r²SCAN+rVV10 gives P63/mmc Mg(0001) on F-43m ScPdSb(110) a shortest distance across of 2.68 Å and an interface dipole of 0.0166 eV. r²SCAN+rVV10 gives PtSi(011)/Y$_{2}$O$_{3}$(110) a shortest distance across of 1.68 Å and an interface dipole of 3.00 eV. r²SCAN+rVV10 gives Nb$_{3}$Ge(110)/TiNiSn(110) a shortest distance across of 2.44 Å and an interface dipole of -0.650 eV. r²SCAN+rVV10 predicts that Na(111)/CaGa$_{2}$As$_{2}$(10$\bar{1}$4), fit 2 has a shortest distance across of 2.81 Å and an interface dipole of -0.869 eV. r²SCAN+rVV10 gives P4/mmm MnGa(001) on Pnma LaScO3(100) a shortest distance across of 1.99 Å. r²SCAN+rVV10 predicts that Pd$_{20}$Te$_{7}$(01$\bar{1}$2)/MgB$_{7}$(010) has a shortest distance across of 2.07 Å and an interface dipole of 0.880 eV. r²SCAN+rVV10 gives Fm-3m YN(100) on Fd-3m C(100) a shortest distance across of 2.83 Å and an interface dipole of -1.30 eV. r²SCAN+rVV10 predicts that Ti(10$\bar{1}$1)/InGa$_{3}$N$_{4}$(010) [wurtzite (11-20)] has a shortest distance across of 1.97 Å and an interface dipole of 0.193 eV. r²SCAN+rVV10 gives Pm-3m NiAl(110) on P-3m1 La2O3(0001), fit 4 a shortest distance across of 1.84 Å and an interface dipole of 1.61 eV. r²SCAN+rVV10 gives HfSi$_{2}$(010)/AgGaS$_{2}$(103) a shortest distance across of 2.42 Å and an interface dipole of -0.706 eV. r²SCAN+rVV10 predicts that Al(100)/SrO(100) has a shortest distance across of 1.80 Å and an interface dipole of 2.91 eV. r²SCAN+rVV10 gives Cu(111)/TmN(100), fit 2 a shortest distance across of 2.05 Å and an interface dipole of 2.10 eV. r²SCAN+rVV10 predicts that Pm-3m FeNi3(100) on P4/mbm KAlF4(001) has a shortest distance across of 3.45 Å and an interface dipole of 0.551 eV. r²SCAN+rVV10 gives Ag(111)/MgMoN$_{2}$(0001) a shortest distance across of 2.80 Å and an interface dipole of 1.01 eV. r²SCAN+rVV10 predicts that VRh$_{3}$(100)/RuAs$_{2}$(101), fit 2 has a shortest distance across of 2.39 Å and an interface dipole of 0.263 eV. r²SCAN+rVV10 predicts that Fm-3m Au(111) on F-43m AlP(111)B, fit 2 has a shortest distance across of 2.52 Å and an interface dipole of -0.388 eV. r²SCAN+rVV10 predicts that ScGe$_{2}$(010)/SiGe(110) has a shortest distance across of 2.43 Å and an interface dipole of 0.179 eV. r²SCAN+rVV10 predicts that MoP$_{2}$(010)/AgCu$_{2}$PS$_{4}$(110) has a shortest distance across of 2.27 Å and an interface dipole of 0.0740 eV. r²SCAN+rVV10 predicts that MoP(10$\bar{1}$0)/monoclinic HfZrO$_{4}$(001) [ferroelectric hafnia (100)] has a shortest distance across of 1.65 Å and an interface dipole of 0.959 eV. r²SCAN+rVV10 predicts that HfTe$_{3}$(001)/hexagonal CdSe(11$\bar{2}$0) has a shortest distance across of 3.50 Å and an interface dipole of -0.136 eV. r²SCAN+rVV10 gives RuB$_{2}$(001)/rhombohedral MoS$_{2}$(0001) a shortest distance across of 2.34 Å and an interface dipole of -1.06 eV. r²SCAN+rVV10 predicts that Fm-3m Au(100) on Fm-3m BaO(100) has a shortest distance across of 3.05 Å and an interface dipole of 2.10 eV. r²SCAN+rVV10 predicts that P63/mmc La(0001) on Fd-3m C(111) has a shortest distance across of 2.32 Å. r²SCAN+rVV10 predicts that Ag(111)/ScNbO$_{4}$(010) has a shortest distance across of 2.42 Å and an interface dipole of 0.470 eV.